DFT results

Sc5CoGa4 in P4/mmm, (110) surface, 9.1 Å film by r2SCAN -> magnetization M 0.00 Bohr magnetons per atom
CmAs in No. 225 by HSE06 -> magnetization M 3.49 Bohr magnetons per atom
K<sub>2</sub>AuCoO<sub>4</sub> (010) in No. 38, 8.8 Å film by r²SCAN+rVV10 -> magnetization M 0.25 Bohr magnetons per atom
Mn3Ga2Al2 in C2/m, (100) surface, 12.1 Å film by r2SCAN -> magnetization M 1.30 Bohr magnetons per atom
U<sub>2</sub>Co<sub>2</sub>Sn in No. 127 by LDA -> magnetization M 0.22 Bohr magnetons per atom
HfZrVTe<sub>2</sub>Se<sub>4</sub> in No. 1 by HISS -> magnetization M 0.18 Bohr magnetons per atom
uranium oxide selenide in No. 129 by PBEsol -> magnetization M 0.66 Bohr magnetons per atom
Fe<sub>5</sub>Pt<sub>2</sub>PdNi<sub>2</sub> in No. 123 by r2SCAN -> magnetization M 1.75 Bohr magnetons per atom
Fe2Pt2Pd5 in C2/m, (010) surface, 5.7 Å film by PBEsol -> magnetization M 0.95 Bohr magnetons per atom
Pt4NiAg in P4/mmm, (110) surface, 7.8 Å film by LDA -> magnetization M 0.18 Bohr magnetons per atom
IrCoCuAl, film, in (110) orientation,, about 8 Å thick, with Ru for the outermost Al by LDA -> magnetization M 0.37 Bohr magnetons per atom
MnFeS<sub>2</sub> in No. 115, 2D sheet, 4 layers by HSEsol -> magnetization M 1.75 Bohr magnetons per atom
VMoS<sub>2</sub>Te<sub>2</sub> in No. 8 by vdW-DF-cx -> magnetization M 0.12 Bohr magnetons per atom
Mn<sub>3</sub>Ge in No. 225 by HSE06 -> magnetization M 3.07 Bohr magnetons per atom [measured: Mn3Ge (D0_22, I4/mmm): saturation moment per atom = 0.23 μB (298 K, composition Mn3.4Ge)]
TlMnSbI<sub>6</sub> (11-20) in No. 149, 3.8 Å film by HSE06 -> magnetization M 0.56 Bohr magnetons per atom
Fe<sub>2</sub>Pd<sub>3</sub>Ni, film, in (100) orientation,, about 12 Å thick ({112} on the underlying tetragonal axes), with Ru for the outermost Fe by BLYP -> magnetization M 1.23 Bohr magnetons per atom
LaRh2O6 in P-31m by PBEsol -> magnetization M 0.29 Bohr magnetons per atom
GdLa<sub>2</sub>O<sub>3</sub>, film, in (10-10) orientation,, about 9 Å thick (on the ordered crystal's own axes), with Y for the outermost La by HSE06 -> magnetization M 1.23 Bohr magnetons per atom
CuNiCo6Al4 in I4/mmm by PBEsol -> magnetization M 0.25 Bohr magnetons per atom
FeCo<sub>4</sub>Pd<sub>3</sub> in No. 6 by BEEF-vdW -> magnetization M 1.37 Bohr magnetons per atom
Fe<sub>2</sub>Co<sub>3</sub>Ge (10-10) in No. 164, 6.9 Å film by HSE06 -> magnetization M 1.93 Bohr magnetons per atom
Fe<sub>2</sub>PdNi<sub>6</sub>, film, in (001) orientation,, about 7 Å thick (on the ordered crystal's own axes), with Mn for the outermost Ni by HSE06 (remark: doubtful: the cells may be in different spin or electronic states, so their differences needn't come from the stated change) -> magnetization M 1.98 Bohr magnetons per atom
copper(II) niobate, film, in (100) orientation,, about 11 Å thick (on the ordered crystal's own axes), with S for the outermost O by HSE06 -> magnetization M 0.11 Bohr magnetons per atom
RuAl8, (100) film, about 13 Å thick ({110} on the underlying cubic axes), with Ti for the outermost Al by HSE06 -> magnetization M 0.28 Bohr magnetons per atom
PdNi3 in R-3m, (11-20) surface, 7.7 Å film by LDA -> magnetization M 0.60 Bohr magnetons per atom
Hf2VSe3Te3 in Cm, sheet, 1 layer by HSE06+D3(BJ) -> magnetization M 0.17 Bohr magnetons per atom
MnAlSi in I4mm, (110) surface, 6.4 Å film by rVV10 -> magnetization M 0.44 Bohr magnetons per atom
MnFeCo<sub>3</sub>Ni<sub>2</sub>Pd in No. 2 by LDA -> magnetization M 1.35 Bohr magnetons per atom
CuSO4 in P21/m, sheet, 1 layer by optB86b-vdW+SOC (remark: not the ground state) -> magnetization M 0.17 Bohr magnetons per atom
Ti2MoCo in P4/mmm by PBEsol -> magnetization M 0.07 Bohr magnetons per atom
Ti<sub>2</sub>NbC, film, in (100) orientation,, about 10 Å thick (on the ordered crystal's own axes), with Cr for the outermost Ti by HSE06 -> magnetization M 0.43 Bohr magnetons per atom
Cs<sub>2</sub>InCrCl<sub>6</sub> in No. 225 by PBEsol (remark: not the ground state) -> magnetization M 0.30 Bohr magnetons per atom